compound	system	functional	remark	energy barrier from the adsorbed state [eV]	TS energy relative to separated reactants [eV]	backward barrier from the adsorbed product state [eV]	E_a,overall (largest rise from any state to a later one, incl. desorption) [eV]
(101) surface of α-cristobalite SiO₂ with 4.9 F/nm²	ligand transfer F* + AlH(CH3)2 → H* + AlF(CH3)2, which hands H to a top Si atom (originally bonded to 3 O and 1 F), 1.63 nm² surface cell	ωB97M-V//r²SCAN+rVV10 with a CCSD(T) cluster correction	r2SCAN+rVV10 missed its lab check on barriers; a higher saddle may lie on the way	0.27	-0.23	0.83	0.56